## La2O5RaZn (I4/mcm)
DFT (r2SCAN) results
5d-projected electron count per La site in the occupied bands: 1.2
mean energy of the filled lanthanum 5d states measured from the valence band edge: -2.21 eV
4f-projected electron count per La site in the occupied bands: 0.2
mean energy of the filled lanthanum 4f states measured from the valence band edge: -1.34 eV
3d-projected electron count per Zn site in the occupied bands: 9.9
mean energy of the filled zinc 3d states measured from the valence band edge: -4.96 eV

## In3Ir2Y2 (C2/m)
DFT (r2SCAN) results
5p-projected electron count per In site in the occupied bands: 2.2
band center ε_5p − E_F of occupied In states: -3.21 eV

## La2MnNi2 (Immm)
DFT (r2SCAN) results
3d-projected electron count per Ni site in the occupied bands: 8.9
band center ε_3d − E_F of occupied Ni states: -1.95 eV

## AgSc2Y (Immm)
DFT (r2SCAN) results
4d-projected electron count per Y site in the occupied bands: 2.2
band center ε_4d − E_F of occupied Y states: -1.32 eV
3d-projected electron count per Sc site in the occupied bands: 1.8
band center ε_3d − E_F of occupied Sc states: -0.85 eV
4d-projected electron count per Ag site in the occupied bands: 9.7
band center ε_4d − E_F of occupied Ag states: -5.30 eV

## ordered Hf0.5Zr0.5B2 (Immm)
DFT (r2SCAN) results
5d-projected electron count per Hf site in the occupied bands: 3.0
band center ε_5d − E_F of occupied Hf states: -4.12 eV
4d-projected electron count per Zr site in the occupied bands: 3.0
band center ε_4d − E_F of occupied Zr states: -3.91 eV
2p-projected electron count per B site in the occupied bands: 2.5
band center ε_2p − E_F of occupied B states: -5.10 eV

## Pd7InBi2Te2 (I4/mmm)
DFT (r2SCAN) results
5p-projected electron count per Te site in the occupied bands: 4.1
band center ε_5p − E_F of occupied Te states: -3.41 eV

## Pd5Pt7 (C2/m)
DFT (r2SCAN) results
4d-projected electron count per Pd site in the occupied bands: 9.2
band center ε_4d − E_F of occupied Pd states: -2.76 eV
5d-projected electron count per Pt site in the occupied bands: 8.9
band center ε_5d − E_F of occupied Pt states: -3.23 eV

## Sr3Si5 (Cmcm)
DFT (r2SCAN) results
3p-projected electron count per Si site in the occupied bands: 3.2
band center ε_3p − E_F of occupied Si states: -3.14 eV

## anhydrous chrome alum (KCr(SO4)2) (P-3)
r²SCAN+U results
3p-projected electron count per K site in the occupied bands: 6.0
mean energy of the filled potassium 3p states measured from the valence band edge: -11.26 eV
3d-projected electron count per Cr site in the occupied bands: 4.0
mean energy of the filled chromium 3d states measured from the valence band edge: -2.30 eV
3p-projected electron count per S site in the occupied bands: 1.2
mean energy of the filled sulfur 3p states measured from the valence band edge: -6.70 eV

## S2SeTlU (Pmmn)
r²SCAN+rVV10 results
4p-projected electron count per Se site in the occupied bands: 4.3
mean energy of the filled selenium 4p states measured from the valence band edge: -1.57 eV
3p-projected electron count per S site in the occupied bands: 4.3
mean energy of the filled sulfur 3p states measured from the valence band edge: -2.87 eV

## CoPt5Rh4 (Pmmm)
DFT (r2SCAN) results
3d-projected electron count per Co site in the occupied bands: 7.6
band center ε_3d − E_F of occupied Co states: -2.85 eV
4d-projected electron count per Rh site in the occupied bands: 8.2
band center ε_4d − E_F of occupied Rh states: -2.81 eV
5d-projected electron count per Pt site in the occupied bands: 8.9
band center ε_5d − E_F of occupied Pt states: -3.82 eV

## Ga3Ir2Ni (P-3m1)
DFT (r2SCAN) results
4p-projected electron count per Ga site in the occupied bands: 2.2
band center ε_4p − E_F of occupied Ga states: -5.22 eV

## C9H20O4S2 (P-1)
r²SCAN+rVV10 results
2p-projected electron count per C site in the occupied bands: 3.2
mean energy of the filled carbon 2p states measured from the valence band edge: -3.72 eV
1s-projected electron count per H site in the occupied bands: 0.7
mean energy of the filled hydrogen 1s states measured from the valence band edge: -4.19 eV
2p-projected electron count per O site in the occupied bands: 4.8
mean energy of the filled oxygen 2p states measured from the valence band edge: -2.20 eV

## BaGa2Zn3 (C2/m)
DFT (r2SCAN) results
4p-projected electron count per Ga site in the occupied bands: 3.3
band center ε_4p − E_F of occupied Ga states: -2.55 eV

## Mo2IrPt (Pmm2)
DFT (r2SCAN) results
4d-projected electron count per Mo site in the occupied bands: 5.2
band center ε_4d − E_F of occupied Mo states: -2.83 eV
5d-projected electron count per Ir site in the occupied bands: 7.8
band center ε_5d − E_F of occupied Ir states: -3.45 eV
5d-projected electron count per Pt site in the occupied bands: 8.7
band center ε_5d − E_F of occupied Pt states: -4.54 eV

## C7H6ClNO5 (P-1)
r²SCAN+rVV10 results
2p-projected electron count per N site in the occupied bands: 1.8
mean energy of the filled nitrogen 2p states measured from the valence band edge: -7.81 eV
3p-projected electron count per Cl site in the occupied bands: 5.0
mean energy of the filled chlorine 3p states measured from the valence band edge: -2.68 eV

## klockmannite cupric selenide (P63/mmc)
DFT (r2SCAN) results
3d-projected electron count per Cu site in the occupied bands: 9.7
band center ε_3d − E_F of occupied Cu states: -2.28 eV
4p-projected electron count per Se site in the occupied bands: 4.6
band center ε_4p − E_F of occupied Se states: -3.89 eV

## Ni6Y3Zn5 (Immm)
DFT (r2SCAN) results
4d-projected electron count per Y site in the occupied bands: 2.5
band center ε_4d − E_F of occupied Y states: -2.55 eV
3d-projected electron count per Ni site in the occupied bands: 9.0
band center ε_3d − E_F of occupied Ni states: -1.82 eV
3d-projected electron count per Zn site in the occupied bands: 9.9
band center ε_3d − E_F of occupied Zn states: -7.31 eV

## C16H13N3O5S (P-1)
r²SCAN+rVV10 results
2p-projected electron count per C site in the occupied bands: 2.8
mean energy of the filled carbon 2p states measured from the valence band edge: -4.67 eV
1s-projected electron count per H site in the occupied bands: 0.7
mean energy of the filled hydrogen 1s states measured from the valence band edge: -5.74 eV
2p-projected electron count per O site in the occupied bands: 4.7
mean energy of the filled oxygen 2p states measured from the valence band edge: -2.72 eV

## Sc3NiSi2 (Pnma)
DFT (r2SCAN) results
3d-projected electron count per Sc site in the occupied bands: 1.8
band center ε_3d − E_F of occupied Sc states: -1.78 eV
3d-projected electron count per Ni site in the occupied bands: 8.9
band center ε_3d − E_F of occupied Ni states: -2.33 eV
3p-projected electron count per Si site in the occupied bands: 3.4
band center ε_3p − E_F of occupied Si states: -2.49 eV

## La6NiIn2 (P-62m)
DFT (r2SCAN) results
5d-projected electron count per La site in the occupied bands: 2.2
band center ε_5d − E_F of occupied La states: -1.26 eV
4f-projected electron count per La site in the occupied bands: 0.1
band center ε_4f − E_F of occupied La states: -0.97 eV
3d-projected electron count per Ni site in the occupied bands: 8.8
band center ε_3d − E_F of occupied Ni states: -2.10 eV

## AsGeNiO6 (P-31c)
r²SCAN+U results
3d-projected electron count per Ni site in the occupied bands: 8.1
band center ε_3d − E_F of occupied Ni states: -2.78 eV
4s-projected electron count per Ge site in the occupied bands: 0.6
band center ε_4s − E_F of occupied Ge states: -7.95 eV
4p-projected electron count per Ge site in the occupied bands: 0.9
band center ε_4p − E_F of occupied Ge states: -4.92 eV

## Ca2Pd4SbAs3 (P-4m2)
DFT (r2SCAN) results
4d-projected electron count per Pd site in the occupied bands: 9.3
band center ε_4d − E_F of occupied Pd states: -3.43 eV
5s-projected electron count per Sb site in the occupied bands: 1.7
band center ε_5s − E_F of occupied Sb states: -9.60 eV
5p-projected electron count per Sb site in the occupied bands: 3.4
band center ε_5p − E_F of occupied Sb states: -3.80 eV

## Pd2YZr (Amm2)
DFT (r2SCAN) results
4d-projected electron count per Y site in the occupied bands: 2.0
band center ε_4d − E_F of occupied Y states: -2.47 eV
4d-projected electron count per Zr site in the occupied bands: 2.8
band center ε_4d − E_F of occupied Zr states: -2.14 eV
4d-projected electron count per Pd site in the occupied bands: 9.2
band center ε_4d − E_F of occupied Pd states: -3.73 eV